Computed values

We ran LAK on SrGa₂ (P6/mmm, no. 191) (r2SCAN structure) and found that its ballistic conductance per area (across the (0001) plane) is 0.227 ×10¹⁵ S/m², its ballistic conductance per area (across the (10-10) plane) is 0.400 ×10¹⁵ S/m², its ballistic conductance per area (across the (11-20) plane) is 0.397 ×10¹⁵ S/m² and its ballistic conductance per area (across the (10-11) plane) is 0.350 ×10¹⁵ S/m². When WP2 (Cmc21) (r2SCAN structure, axes a < c < b) is calculated with r2SCAN + spin-orbit coupling, the ballistic conductance per area (across the (111) plane) is 0.189 ×10¹⁵ S/m². We ran r²SCAN on Mn5Si3-type Zr₅Si₃ (P6₃/mcm, no. 193) (r2SCAN structure) and found that its ballistic conductance per area (across the (0001) plane) is 0.339 ×10¹⁵ S/m², its ballistic conductance per area (across the (10-10) plane) is 0.235 ×10¹⁵ S/m², its ballistic conductance per area (across the (11-20) plane) is 0.236 ×10¹⁵ S/m² and its ballistic conductance per area (across the (10-11) plane) is 0.320 ×10¹⁵ S/m². We ran LAK on ZrIr₃B₄ (P6₃/m, no. 176) (r2SCAN structure) and found that its ballistic conductance per area (across the (0001) plane) is 0.530 ×10¹⁵ S/m², its ballistic conductance per area (across the (10-10) plane) is 0.300 ×10¹⁵ S/m², its ballistic conductance per area (across the (11-20) plane) is 0.300 ×10¹⁵ S/m² and its ballistic conductance per area (across the (10-11) plane) is 0.491 ×10¹⁵ S/m². When SrHg2 (P6/mmm) (r2SCAN structure) is calculated with PBEsol (remark: the lattice has imaginary phonons at 295 K in one or more functionals), the ballistic conductance per area (across the (0001) plane) is 0.406 ×10¹⁵ S/m², the ballistic conductance per area (across the (10-10) plane) is 0.489 ×10¹⁵ S/m², the ballistic conductance per area (across the (11-20) plane) is 0.475 ×10¹⁵ S/m² and the ballistic conductance per area (across the (10-11) plane) is 0.509 ×10¹⁵ S/m². When cementite-type Pd₃P (r2SCAN structure, axes c < a < b) is calculated with r²SCAN, the ballistic conductance per area (across the (001) plane) is 0.446 ×10¹⁵ S/m², the ballistic conductance per area (across the (100) plane) is 0.441 ×10¹⁵ S/m², the ballistic conductance per area (across the (010) plane) is 0.389 ×10¹⁵ S/m², the ballistic conductance per area (across the (110) plane) is 0.442 ×10¹⁵ S/m², the ballistic conductance per area (across the (101) plane) is 0.434 ×10¹⁵ S/m² and the ballistic conductance per area (across the (011) plane) is 0.427 ×10¹⁵ S/m². We ran PBEsol on Ca₃Al₂Ge₂ (Immm, no. 71) (r2SCAN structure, axes a < b < c) and found that its ballistic conductance per area (across the (001) plane) is 0.0662 ×10¹⁵ S/m², its ballistic conductance per area (across the (100) plane) is 0.265 ×10¹⁵ S/m², its ballistic conductance per area (across the (010) plane) is 0.214 ×10¹⁵ S/m², its ballistic conductance per area (across the (110) plane) is 0.257 ×10¹⁵ S/m², its ballistic conductance per area (across the (101) plane) is 0.259 ×10¹⁵ S/m² and its ballistic conductance per area (across the (011) plane) is 0.211 ×10¹⁵ S/m². When α-LiBi is calculated with HSE06 (remark: not checked against measurements), the ballistic conductance per area (across the (001) plane) is 0.423 ×10¹⁵ S/m², the ballistic conductance per area (across the (100) plane) is 0.756 ×10¹⁵ S/m², the ballistic conductance per area (across the (110) plane) is 0.853 ×10¹⁵ S/m², the ballistic conductance per area (across the (101) plane) is 0.698 ×10¹⁵ S/m², the ballistic conductance per area (across the (111) plane) is 0.820 ×10¹⁵ S/m² and the ballistic conductance per area (mean over all planes) is 0.733 ×10¹⁵ S/m².